DFT results

r2SCAN+rVV10 run on (010) thallium(III) sulfide surface (space group Cmc2₁, No. 36) finished: ionization potential (IP) = 4.23 eV
r2SCAN run on Ge1 H2 K1 (space group P1, No. 1) finished: average volume per atom = 19.7 A^3/atom
r2SCAN+U run on Cr5 O14 Sr5 (space group R3̄m, No. 166) finished: net spin moment = 0.00 Bohr magnetons per atom
r2SCAN+rVV10 run on CuC₂N₂H₁₀Cl₄ (space group P2₁/c, No. 14) finished: net spin moment = 0.00 Bohr magnetons per atom
HSE06 run on ordered Mg₀.₅Zn₀.₅S (space group Pna2₁, No. 33) finished: calculated minimum vertical gap between the valence and conduction bands = 4.03 eV
r2SCAN+rVV10 run on (101̄0) Pt3 Te2 surface (space group R32, No. 155) finished: WF = 4.88 eV
r2SCAN+rVV10 run on ordered Mg₀.₅Hg₀.₅SnP₂ (space group I4̄, No. 82) finished: net spin moment = 0.00 Bohr magnetons per atom
r2SCANh run on PbZrO4 (space group P21212) finished: calculated bandgap energy = 2.73 eV
r2SCAN run on Ca4 Ga3 Ge1 (space group Pmm2, No. 25) finished: bulk modulus B0 = 43 GPa
r2SCAN run on (101) Al1 W2 surface (space group P4₂/mnm, No. 136) finished: γ_surf = 2.93 J/m²
diffusion Monte Carlo on cohesion (with LDA's fixed nodes, against r2SCAN) run on As1 Be1 Li1 O4 (space group R3, No. 146) finished: DMC correction to the cohesive energy = 0.00 eV atom⁻¹
HSE06 run on chalcopyrite CuAlSe2 (space group I-42d) finished: net spin moment = 0.00 Bohr magnetons per atom
r2SCAN+rVV10 run on α-tin monosulfide finished: formation energy per atom = -0.53 eV atom⁻¹ [experiment: formation enthalpy -100 kJ/mol (298 K)]
r2SCAN run on Mn2 Pd9 Y1 (space group P4/mmm, No. 123) finished: bulk modulus B0 = 151 GPa
r2SCAN run on Ge1 S4 Se4 V4 (space group F4̄3m, No. 216) finished: bulk modulus B0 = 53 GPa
r2SCAN run on Hf3ZrN4 (space group P63/mmc) finished: modulus of rigidity = 174 GPa, modulus of elasticity in tension = 430 GPa